DFT results

According to r2SCAN, the (011) surface of Ca7Au3 in Pbca has a surface energy of 0.7 J/m2.
According to r2SCAN, the (11-22) face of NaSrP (sodium strontium phosphide) in P-62m, hexagonal (remark: perhaps lowered by a distortion) has a surface energy of 0.8 J/m2.